First-principles data

Q: What does vdW-DF3-opt1 give for hexagonal chromium diphosphide (CrP2) (P-6m2, no. 187)?
A: The shear modulus (VRH average) is 78.18 GPa, the E_VRH is 198.4 GPa, the elastic stiffness coefficient c11 is 185.7 GPa, the elastic stiffness coefficient c12 is 90.10 GPa, the elastic stiffness coefficient c13 is 90.08 GPa and the elastic stiffness coefficient c33 is 472.9 GPa.